DFT-r2SCAN gives a neutral magnesium vacancy defect in tetragonal NdMg2Pd9 in #123 (Mg-rich) a formation energy of 3.14 eV.